- Si dangling bond (backed by three C) with added O near the interface of nitrided SiO2 on the polar faces of 4H-SiC, 4H-SiC (0001) Si-face/SiO2 after nitridation, interface 1, 0.7 Å into the 4H-SiC: TASK (remark: one site in one model; one charge is only metastable; a lower structure may be missing; the passivant also bonds to other atoms; a nearby site is lower; a lower state of another sort isn't counted; the same calculation in HSE06 missed its lab check) transition level above valence band of 4H-SiC (+1/0) -1.25 eV, transition level above valence band of 4H-SiC (+1/-1) -1.07 eV